{"compound": "tetragonal SrCa3Zr4O12 (strontium calcium zirconium oxide)", "space_group": "P-42m, #111", "method": "TM", "remark": "doubtful: the cell and its end members may not have kept one structure", "excess enthalpy over a mechanical mixture of I4/mcm SrZrO3 and I4/mcm CaZrO3 [meV per atom]": 2.023}